Calculated properties

When Mg2Pb2Se3Te in P1 is calculated with MS1 (remark: doubtful: it includes the strain energy of another functional's geometry), the formation energy is -0.78 eV per atom.
When an Al-on-In substitution in In3Se4 in P-43m (16.7% Al) is calculated with PBEsol+D3(BJ), the density of states within about 0.4 eV of the Fermi level is 0.256 states/eV per atom.